DFT results

When a (010)-oriented surface of orthorhombic Mn2GaB (Pmn21, no. 31) (6.5 Å film) is calculated with DFT-PBEsol, the surface energy σ is 1.7 J/m².
When a (110)-oriented surface of CaF2-type PtAl2 (16.8 Å film) is calculated with PET-MAD-S 1.6 (machine-learned potential), the surface energy σ is 1.4 J/m².
When a (11-20)-oriented surface of rhombohedral MgZrO3 (R3c, no. 161) (5.3 Å film) is calculated with rigid-ion Morse (force field), the surface energy σ is 1.8 J/m².
We ran DFT-r2SCAN on a (010)-oriented surface of monoclinic BiSbTe4 (C2/m, no. 12) (9.2 Å film) (remark: doubtful: it includes the strain energy of another functional's geometry) and found that its surface energy σ is 0.1 J/m².